Calculated properties

compound	symmetry	case	expt.	functional	remark	result
MgCd₃Zn₂O₆ (magnesium cadmium zinc oxide)	No. 146	-	-	HSE06	-	calculated widest band gap in the vicinity of the Fermi level 1.800 eV; calculated occupied-unoccupied gap 1.800 eV
Ni6BSi2	P31m	-	-	PBEsol	-	mean density of states in a window of roughly ±0.4 eV centred on EF 0.492 states/eV per atom
Cs-Sr-Mg-Bi compound Cs₂SrMgBi₂	No. 115	neutral vacant strontium site, simulation box of 24 atoms	-	HSE06	-	calculated occupied-unoccupied gap 0.000 eV; M_tot per cell 2 μB; highest spin moment of any atom 0.265 μB
Cu-In-Sn compound CuInSn	No. 166	neutral vacant copper site, simulation box of 24 atoms	-	r2SCAN+rVV10+SOC	-	mean density of states in a window of roughly ±0.4 eV centred on EF 0.376 states/eV per atom
Ti-Co-Al compound Ti₂CoAl	No. 160	-	-	EAM (force field)	doubtful: it relaxed to a cell whose proportions differ from the given one's by over 8%; without LO-TO splitting	maximum zone-center phonon frequency (no LO-TO splitting) 301 cm⁻¹
RhIn2	Fm-3m	(111) surface, 10.9 Å film	-	PET-OMAD-S (machine-learned potential)	-	E_surf 0.87 J/m²
Pd-Zn-Al compound Pd₅Zn₂Al	No. 139	(1 0 0) surface, 8.0 Å thick film	-	r2SCAN	-	mean density of states in a window of roughly ±0.2 eV centred on EF 0.326 states/eV per atom
CoAl3	P63/mmc	(0001) surface, 11.2 Å film	-	r2SCAN	-	average nearest-neighbor distance 2.424 angstrom; slab thickness between the outermost nuclei 9.944 angstrom; shortest interatomic distance d_min 2.376 angstrom
(1 0 0)-oriented ordered Si₀.₅Ge₀.₅ surface	No. 5	12.3 Å thick hydrogen-passivated film	Si0.5Ge0.5 (alloy, amorphous): optical gap = 1.43 eV (film, hydrogenated a-Si,Ge:H, about 50 at.% Ge, magnetron sputtered, Tauc plot)	r2SCAN	-	calculated electronic band gap 1.38 eV
Ba₈AgAs₅ (barium silver arsenide)	No. 82	germanium substituting for arsenic (site 1 of 2), 20% Ge-doped	-	r2SCAN	-	M_tot per cell 1 μB
CuZn₃InS₅ (copper zinc indium sulfide)	No. 1	gallium substituting for indium (site 1 of 2), 1 of 4 replaced	-	r2SCAN	-	calculated widest band gap in the vicinity of the Fermi level 1.429 eV; calculated occupied-unoccupied gap 1.429 eV
(1 1 0)-oriented In₃Se₂S₂ surface	No. 12	7.4 Å thick film	-	BEEF-vdW	-	mean density of states in a window of roughly ±0.2 eV centred on EF 0.420 states/eV per atom